(100) AgKSe surface (space group P4/nmm, tetragonal), 8.9 Å slab | HSEsol | electron affinity: 2.59 eV
(110) AlLiO2 surface (space group I41/amd, tetragonal), 9.6 Å slab | SCAN+rVV10 | electron affinity: 1.73 eV
(11-20) CdGa2HfO6 surface (space group P-3m1, trigonal), 6.8 Å slab | r2SCAN+D3(BJ)-ATM | electron affinity: 3.57 eV
(010) AsMgPSn surface (space group Cc, monoclinic), 4.2 Å slab | DFT-PBEsol | electron affinity: 4.18 eV
(11-20) BaBrPSr surface (space group R3m, rhombohedral), 9.0 Å slab | DFT (LDA) | electron affinity: 2.44 eV
Sc2Te3 (space group Fddd), (001) surface, 18.2 Å film | DFT (LDA) | electron affinity: 4.82 eV
Li2O (space group P42/mnm), (001) surface, 4.6 Å film | DFT-r2SCAN | electron affinity: 1.78 eV
(11-20) BeHgMgS3 surface (space group P3m1, trigonal), 5.8 Å slab | WC | electron affinity: 3.78 eV
Pt2PdSe6 (space group P-31m), sheet, 2 layers | MS0 | electron affinity: 4.69 eV
(010) As2Cs2In2O surface (space group C2/m, monoclinic), 10.8 Å slab | DFT (LDA) | electron affinity: 3.31 eV
Pd3S8V2, sheet | DFT-HSE06 | electron affinity: 4.85 eV
(110) Pd3Se4Tl2 surface (space group Fmmm, orthorhombic), 10.8 Å slab | DFT-PBEsol | electron affinity: 4.80 eV
Cd2Zn3S2Se3 (space group R3m), (11-20) surface, 6.0 Å film | r2SCAN+D4 | electron affinity: 3.72 eV
(11-20) In2S3 surface (space group R-3c, rhombohedral), 6.6 Å slab | DFT-HSE06 | electron affinity: 4.97 eV
(0001) 1T-Li2NiO2 surface, 14.8 Å slab | DFT-r2SCAN | electron affinity: 0.81 eV
(11-20) HgS2Te3Zn4 surface (space group R3m, rhombohedral), 6.2 Å slab | DFT-HSE06 | electron affinity: 3.51 eV
PtS2Se2Sn (space group C2/m, monoclinic), sheet, 2-layer slab | mTASK | electron affinity: 4.52 eV
(001) CaO2 surface (space group Immm, orthorhombic), 9.1 Å slab | HSEsol | electron affinity: 0.95 eV
PuCl3, sheet | DFT-r2SCAN | electron affinity: 5.49 eV
hexagonal YH3O3 (space group P63/m), (0001) surface, 8.7 Å film | DFT-PBEsol | electron affinity: 1.54 eV
(001) rock-salt PbPo surface, 13.1 Å slab | TASK | electron affinity: 2.90 eV
(100) CaO3Sn surface (space group Pnma, orthorhombic), 11.4 Å slab | DFT-HSE06 | electron affinity: 4.03 eV
Cl2Co2O3Te (space group P21/m, monoclinic), sheet, 2-layer slab | rVV10 | electron affinity: 6.27 eV
In4GaAs2Sb3 (space group I-4m2), (100) surface, 8.9 Å film | r2SCAN+D3(BJ) | electron affinity: 4.04 eV
PtSnSe, (100) film, about 9 Å thick, with Si for the outermost Sn | DFT-r2SCAN | electron affinity: 4.78 eV
(110) La2O7Si2 surface (space group C2/m, monoclinic), 5.7 Å slab | DFT-PBEsol | electron affinity: 1.71 eV
(100) AgCl5K4 surface (space group I4, tetragonal), 14.3 Å slab | DFT-PBEsol | electron affinity: 2.03 eV
Tl2RuCl2Br4 (space group C2/m), (110) surface, 11.3 Å film | DFT-r2SCAN | electron affinity: 5.94 eV
(001) GeSi2 surface (space group Pmna, orthorhombic), 11.0-Å-thick slab passivated with hydrogen | sX-LDA | electron affinity: 3.78 eV
Pt3TeS2Se3, sheet | MGGAC (remark: doubtful) | electron affinity: 4.35 eV
(11-20) Ba2CuLiP2 surface (space group P-6m2, hexagonal), 6.4 Å slab | DFT-HSE06 | electron affinity: 2.09 eV
(101) AgF4La surface (space group P4/mmm, tetragonal), 6.6 Å slab | DFT-HSE06 | electron affinity: 2.69 eV